Simulation summary

1. C₁₂H₁₂BrNO₅ in P2₁: r2SCAN+rVV10 shifted to the HSE06 gap optical absorption edge at 1 μm⁻¹ (direct transitions only) 3.22 eV, calculated absorption onset relative to the band gap 0.01 eV, optical absorption edge at 10 μm⁻¹ (direct transitions only) 3.22 eV, direct absorption coefficient at 589 nm 0.00 per μm, η_max of an ideal 0.5 μm thick solar cell (direct transitions only) 2.3 %
2. KLiCa₂Cl₆ in R3: r2SCAN+rVV10 shifted to the HSE06 gap optical absorption edge at 1 μm⁻¹ (direct transitions only) 7.06 eV, calculated absorption onset relative to the band gap 0.04 eV, optical absorption edge at 10 μm⁻¹ (direct transitions only) 7.52 eV, direct absorption coefficient at 589 nm 0.00 per μm, η_max of an ideal 0.5 μm thick solar cell (direct transitions only) 0.0 %
3. Ca₂VO₄ in I4̄2d: r2SCAN+U shifted to the HSE06 gap optical absorption edge at 1 μm⁻¹ (direct transitions only) 3.76 eV, calculated absorption onset relative to the band gap 0.92 eV, optical absorption edge at 10 μm⁻¹ (direct transitions only) 4.89 eV, direct absorption coefficient at 589 nm 0.00 per μm, η_max of an ideal 0.5 μm thick solar cell (direct transitions only) 1.0 %
4. LiNdP₄N₈ in Pnma: r2SCAN shifted to the HSE06 gap (remark: 4f levels left out) optical absorption edge at 1 μm⁻¹ (direct transitions only) 5.11 eV, calculated absorption onset relative to the band gap 0.30 eV, optical absorption edge at 10 μm⁻¹ (direct transitions only) 5.70 eV, direct absorption coefficient at 589 nm 0.00 per μm, η_max of an ideal 0.5 μm thick solar cell (direct transitions only) 0.0 %
5. C₁₃H₂₀BrNO₂ in P1̄: r2SCAN+rVV10 shifted to the HSE06 gap optical absorption edge at 1 μm⁻¹ (direct transitions only) 4.12 eV, calculated absorption onset relative to the band gap 0.17 eV, optical absorption edge at 10 μm⁻¹ (direct transitions only) 4.41 eV, direct absorption coefficient at 589 nm 0.00 per μm, η_max of an ideal 0.5 μm thick solar cell (direct transitions only) 0.0 %
6. Rb₂Te₂O₇ in Pbam: r2SCAN shifted to the HSE06 gap optical absorption edge at 1 μm⁻¹ (direct transitions only) 3.34 eV, calculated absorption onset relative to the band gap 0.72 eV, optical absorption edge at 10 μm⁻¹ (direct transitions only) 4.11 eV, direct absorption coefficient at 589 nm 0.00 per μm, η_max of an ideal 0.5 μm thick solar cell (direct transitions only) 1.6 %
7. MnFe₂F₈ in I4̄2m: r2SCAN+U shifted to the HSE06 gap optical absorption edge at 1 μm⁻¹ (direct transitions only) 3.49 eV, calculated absorption onset relative to the band gap 0.01 eV, optical absorption edge at 10 μm⁻¹ (direct transitions only) 3.96 eV, direct absorption coefficient at 589 nm 0.00 per μm, η_max of an ideal 0.5 μm thick solar cell (direct transitions only) 0.7 %
8. MnZr(AsO₄)₂ in I4̄m2: r2SCAN+U shifted to the HSE06 gap optical absorption edge at 1 μm⁻¹ (direct transitions only) 4.92 eV, calculated absorption onset relative to the band gap 0.64 eV, optical absorption edge at 10 μm⁻¹ (direct transitions only) 5.88 eV, direct absorption coefficient at 589 nm 0.00 per μm, η_max of an ideal 0.5 μm thick solar cell (direct transitions only) 0.0 %
9. LiAt in P6₃mc: r2SCAN shifted to the HSE06 gap + SOC optical absorption edge at 1 μm⁻¹ (direct transitions only) 3.23 eV, calculated absorption onset relative to the band gap 0.02 eV, optical absorption edge at 10 μm⁻¹ (direct transitions only) 4.44 eV, direct absorption coefficient at 589 nm 0.00 per μm, η_max of an ideal 0.5 μm thick solar cell (direct transitions only) 2.5 %
10. BiVO₃F in P2₁/c: r2SCAN+U shifted to the HSE06 gap optical absorption edge at 1 μm⁻¹ (direct transitions only) 3.47 eV, calculated absorption onset relative to the band gap 0.10 eV, optical absorption edge at 10 μm⁻¹ (direct transitions only) 5.08 eV, direct absorption coefficient at 589 nm 0.00 per μm, η_max of an ideal 0.5 μm thick solar cell (direct transitions only) 1.4 %
11. SbP₅O₁₅ in P2₁/m: r2SCAN+rVV10 shifted to the HSE06 gap optical absorption edge at 1 μm⁻¹ (direct transitions only) 3.81 eV, calculated absorption onset relative to the band gap 1.10 eV, optical absorption edge at 10 μm⁻¹ (direct transitions only) 7.07 eV, direct absorption coefficient at 589 nm 0.00 per μm, η_max of an ideal 0.5 μm thick solar cell (direct transitions only) 0.9 %
12. Cs₂KHfOF₅ in I4mm: r2SCAN shifted to the HSE06 gap optical absorption edge at 1 μm⁻¹ (direct transitions only) 6.80 eV, calculated absorption onset relative to the band gap 0.42 eV, optical absorption edge at 10 μm⁻¹ (direct transitions only) 7.79 eV, direct absorption coefficient at 589 nm 0.00 per μm, η_max of an ideal 0.5 μm thick solar cell (direct transitions only) 0.0 %
13. C₁₂H₁₁BrO₄S in P1̄: r2SCAN+rVV10 shifted to the HSE06 gap optical absorption edge at 1 μm⁻¹ (direct transitions only) 4.43 eV, calculated absorption onset relative to the band gap 0.14 eV, optical absorption edge at 10 μm⁻¹ (direct transitions only) 4.73 eV, direct absorption coefficient at 589 nm 0.00 per μm, η_max of an ideal 0.5 μm thick solar cell (direct transitions only) 0.0 %
14. LiCm₂HO₃ in Immm: r2SCAN shifted to the HSE06 gap optical absorption edge at 1 μm⁻¹ (direct transitions only) 4.09 eV, calculated absorption onset relative to the band gap 0.92 eV, optical absorption edge at 10 μm⁻¹ (direct transitions only) 4.65 eV, direct absorption coefficient at 589 nm 0.00 per μm, η_max of an ideal 0.5 μm thick solar cell (direct transitions only) 0.0 %
15. KLiYF₅ in P2₁/c: r2SCAN shifted to the HSE06 gap optical absorption edge at 1 μm⁻¹ (direct transitions only) 9.51 eV, calculated absorption onset relative to the band gap 0.07 eV, optical absorption edge at 10 μm⁻¹ (direct transitions only) 10.37 eV, direct absorption coefficient at 589 nm 0.00 per μm, η_max of an ideal 0.5 μm thick solar cell (direct transitions only) 0.0 %
16. Hf₂ON₂ in P1: r2SCAN shifted to the HSE06 gap optical absorption edge at 1 μm⁻¹ (direct transitions only) 3.61 eV, calculated absorption onset relative to the band gap 0.48 eV, optical absorption edge at 10 μm⁻¹ (direct transitions only) 4.16 eV, direct absorption coefficient at 589 nm 0.00 per μm, η_max of an ideal 0.5 μm thick solar cell (direct transitions only) 1.3 %